Hg2MgSTe2 (I-4m2), +0.5% biaxial strain in the (110) plane; r2SCAN; mean atomic volume: 31.7 A^3/atom
V9Ir (C2/m); PBEsol; mean atomic volume: 13.0 A^3/atom